Calculated properties

| Crystal | Symmetry | Case | Method | Remark | Result |
|---|---|---|---|---|---|
| (100) Ag$_{2}$GeTe$_{2}$Se surface | Cmc2$_{1}$ | - | RPBE | relaxed again to a volume 10% larger than its try's | H adsorption energy (RPBE) 0.77 eV |
| Zr$_{3}$N (zirconium nitride) | R$\bar{3}$c | (0001)-oriented surface, slab: large | RPBE | - | H adsorption energy (RPBE) -1.04 eV |
| Hf$_{5}$Te$_{4}$ (hafnium telluride) | I4/m | (110)-oriented surface | RPBE | - | H adsorption energy (RPBE) -0.08 eV; *OH adsorption energy ΔE from RPBE -1.26 eV; E$_{ads}$(H) − E$_{ads}$(OH) (RPBE) 1.18 eV |
| (110) Li$_{2}$ZnGeTe$_{4}$ surface | I$\bar{4}$ | - | RPBE | - | H adsorption energy (RPBE) 0.43 eV |
| (110) bcc Fe surface | - | - | RPBE | - | H adsorption energy (RPBE) -0.58 eV |
| stannite Cu2CdGeSe4 | I-42m | (001) surface | RPBE | relaxed again to a volume 9% larger than its try's | H adsorption energy (RPBE) 0.89 eV; *OH adsorption energy ΔE from RPBE 1.36 eV; E$_{ads}$(H) − E$_{ads}$(OH) (RPBE) -0.47 eV |
| Zr$_{6}$Cu$_{16}$Al$_{7}$ intermetallic | Fm$\bar{3}$m | (110)-oriented surface | RPBE | - | H adsorption energy (RPBE) -0.911 eV; *CO adsorption energy ΔE from RPBE -2.66 eV; E$_{ads}$(H) − E$_{ads}$(CO) (RPBE) 1.75 eV |
| ZrAs$_{2}$ (zirconium arsenide) | Pnma | (210)-oriented surface | RPBE | - | H adsorption energy (RPBE) 0.21 eV |
| Bi3S4 | R-3m | (0001) surface | RPBE | - | H adsorption energy (RPBE) 0.23 eV |
| Fe$_{5}$Zn$_{4}$ intermetallic | I4/mmm | (301)-oriented surface, slab: large | RPBE | - | H adsorption energy (RPBE) -0.81 eV; S adsorption energy (RPBE) -1.91 eV; hydrogen adsorption energy minus sulfur adsorption energy calculated with the RPBE functional 1.10 eV |
| Bi$_{4}$InSe$_{7}$ (bismuth indium selenide) | C2/m | (001)-oriented surface | RPBE | relaxed again to a c axis 13% longer than its try's | H adsorption energy (RPBE) 0.56 eV; *OH adsorption energy ΔE from RPBE 0.32 eV; E$_{ads}$(H) − E$_{ads}$(OH) (RPBE) 0.24 eV |
| K$_{2}$Pd$_{2}$Sn intermetallic | R$\bar{3}$m | (0001)-oriented surface | RPBE | - | H adsorption energy (RPBE) -0.12 eV; S adsorption energy (RPBE) -1.391 eV; hydrogen adsorption energy minus sulfur adsorption energy calculated with the RPBE functional 1.27 eV |
| Ni$_{2}$FeO$_{4}$ (nickel iron oxide) | Fd$\bar{3}$m | (100)-oriented surface, slab: large | RPBE | - | H adsorption energy (RPBE) -1.05 eV |
| InRuO4 | P2/c | (11-1) surface | RPBE | - | H adsorption energy (RPBE) -0.97 eV |
| In$_{3}$GaTe$_{4}$ (indium gallium telluride) | I$\bar{4}$2m | (110)-oriented surface | RPBE | relaxed again to a volume 9% larger than its try's | H adsorption energy (RPBE) 0.93 eV; S adsorption energy (RPBE) 0.44 eV; hydrogen adsorption energy minus sulfur adsorption energy calculated with the RPBE functional 0.49 eV |
| PdGaSn intermetallic | F$\bar{4}$3m | (111)-oriented surface | RPBE | relaxed again to a volume 8% larger than its try's | H adsorption energy (RPBE) 0.18 eV; *OH adsorption energy ΔE from RPBE 0.03 eV; E$_{ads}$(H) − E$_{ads}$(OH) (RPBE) 0.14 eV |